With r2SCAN + SOC, we obtain for InSb4F13 in I-4 a spin-splitting energy ΔE (VB) of 0.00 meV, a conduction band spin-splitting energy of 0.00 meV and a spin-splitting coefficient α<sub>CB</sub> of 0.10 eV Å. Calculations on Ti<sub>2</sub>O<sub>9</sub>P<sub>2</sub> in No. 12 with r2SCAN + SOC yield a spin-splitting energy ΔE (VB) of 0.00 meV, a k-linear spin-splitting coefficient of the valence band of 0.00 eV Å, a conduction band spin-splitting energy of 0.00 meV and a spin-splitting coefficient α<sub>CB</sub> of 0.00 eV Å. Calculations on K<sub>3</sub>CsSb<sub>2</sub>O<sub>5</sub> in No. 8 with r2SCAN + SOC yield a spin-splitting energy ΔE (VB) of 0.00 meV and a conduction band spin-splitting energy of 48 meV. Calculations on NaNbO3 in Pna21 with r2SCAN + SOC yield a spin-splitting energy ΔE (VB) of 0.00 meV, a conduction band spin-splitting energy of 0.00 meV and a spin-splitting coefficient α<sub>CB</sub> of 0.06 eV Å. Calculations on LiGeBO<sub>4</sub> in No. 82 with r2SCAN + SOC yield a spin-splitting energy ΔE (VB) of 3 meV and a conduction band spin-splitting energy of 0.00 meV. With r2SCAN + SOC, we obtain for Ba2Ge5N8 in Pmn21 a spin-splitting energy ΔE (VB) of 0.00 meV and a conduction band spin-splitting energy of 0.00 meV. Calculations on AgPdGaO4 in Imma with r2SCAN + SOC yield a spin-splitting energy ΔE (VB) of 0.00 meV, a k-linear spin-splitting coefficient of the valence band of 0.00 eV Å, a conduction band spin-splitting energy of 0.00 meV and a spin-splitting coefficient α<sub>CB</sub> of 0.00 eV Å. Calculations on C26H28N6O4S2 in P-1 with r2SCAN + SOC yield a spin-splitting energy ΔE (VB) of 0.00 meV, a k-linear spin-splitting coefficient of the valence band of 0.00 eV Å, a conduction band spin-splitting energy of 0.00 meV and a spin-splitting coefficient α<sub>CB</sub> of 0.00 eV Å. With r2SCAN + SOC, we obtain for TlBi2O4Br in P4/mmm a spin-splitting energy ΔE (VB) of 0.00 meV, a k-linear spin-splitting coefficient of the valence band of 0.00 eV Å, a conduction band spin-splitting energy of 0.00 meV and a spin-splitting coefficient α<sub>CB</sub> of 0.00 eV Å. Calculations on RbK2LaF6 in R3 with r2SCAN + SOC yield a spin-splitting energy ΔE (VB) of 14 meV, a k-linear spin-splitting coefficient of the valence band of 0.10 eV Å and a conduction band spin-splitting energy of 0.00 meV. With r2SCAN + SOC, we obtain for C14H18Br2N2Pd in P-1 a spin-splitting energy ΔE (VB) of 0.00 meV, a k-linear spin-splitting coefficient of the valence band of 0.00 eV Å, a conduction band spin-splitting energy of 0.00 meV and a spin-splitting coefficient α<sub>CB</sub> of 0.00 eV Å. With r2SCAN + SOC, we obtain for AgH<sub>4</sub>Te in No. 12 a spin-splitting energy ΔE (VB) of 0.00 meV, a k-linear spin-splitting coefficient of the valence band of 0.00 eV Å, a conduction band spin-splitting energy of 0.00 meV and a spin-splitting coefficient α<sub>CB</sub> of 0.00 eV Å. Calculations on Ta<sub>2</sub>Bi<sub>4</sub>O<sub>11</sub> in No. 2 with r2SCAN + SOC yield a spin-splitting energy ΔE (VB) of 0.00 meV, a k-linear spin-splitting coefficient of the valence band of 0.00 eV Å, a conduction band spin-splitting energy of 0.00 meV and a spin-splitting coefficient α<sub>CB</sub> of 0.00 eV Å. Calculations on Li<sub>2</sub>Ba<sub>6</sub>Pb<sub>3</sub>P<sub>12</sub>O<sub>40</sub> in No. 2 with r2SCAN + SOC yield a spin-splitting energy ΔE (VB) of 0.00 meV, a k-linear spin-splitting coefficient of the valence band of 0.00 eV Å, a conduction band spin-splitting energy of 0.00 meV and a spin-splitting coefficient α<sub>CB</sub> of 0.00 eV Å. With r2SCAN + SOC, we obtain for CaHCl<sub>2</sub> in No. 12 a spin-splitting energy ΔE (VB) of 0.00 meV, a k-linear spin-splitting coefficient of the valence band of 0.00 eV Å, a conduction band spin-splitting energy of 0.00 meV and a spin-splitting coefficient α<sub>CB</sub> of 0.00 eV Å. Calculations on SnHgRb<sub>2</sub>Te<sub>4</sub> in No. 121 with r2SCAN + SOC yield a spin-splitting energy ΔE (VB) of 0.00 meV, a conduction band spin-splitting energy of 0.00 meV and a spin-splitting coefficient α<sub>CB</sub> of 0.20 eV Å.